Calculations on the added Zr atom (originally bonded to 6 F) carrying 1 N2H4 on β-ZrF4(100) with one added ZrF4 unit (1.54 nm² cell) with r²SCAN+rVV10 yield an atoms-in-molecules (AIM) Bader charge of Zr of 2.79 e, a total Bader charge on the ligands of 0.26 e, an outward movement of the Zr atom of -0.03 Å, a d_min(Zr–surface) of 2.01 Å and a number of remaining Zr–surface bonds of 4. Calculations on perovskite CaTiO3 with 2 In substituting for Ti and 1 O vacancy per 8 formula units (most favorable arrangement found, cell and ions relaxed, space group P1, pseudo-cubic axes with a ≤ b ≤ c, monodomain fixed-strain response at 0 K) with DFT-LDA (remark: the same calculation in r2SCAN+rVV10 missed its lab check; the cell is polar, so this may be a frozen ferroelectric's response; r2SCAN+rVV10 overestimates undoped CaTiO3's permittivity) yield a mean static dielectric constant ε_0 of 66.3, a static relative permittivity along the a axis of 66.1, an ε_b(0) of 67.5 and a static permittivity ε_c of 65.3. Calculations on one impact of a neutral 50 eV Ar atom on initially bare monoclinic HfO2(-111), after adding 10.7 HF per nm² (0 K slab, normal-incidence trajectory whose line lies 1.26 Å from H 0.3 Å under the top and 1.79 Å from F 0.2 Å under the top, taken at the projectile's force maximum) with HSE06 on r²SCAN geometries (remark: not checked against measurements; one trajectory, not a mean) yield a potential energy V (zero for the slab at rest with the projectile far away) of 15.59 eV. With r²SCAN on HSE06 geometries, we obtain for the lanthanum-hydrogen pair (La_Zr–H_i) in baddeleyite (zirconium(IV) oxide) (charge +1, spin 1/2, about C1 symmetry, nucleus: Zr with 7 O at 2.03 to 2.32 Å, 3.95 Å from the atom with the most spin) (remark: a lower, rearranged state exists) an e²qQ/h (⁹¹Zr) of 24.2 MHz and a ∫(ρ↑ − ρ↓) dV over the atom's Voronoi cell of 0.005 electrons.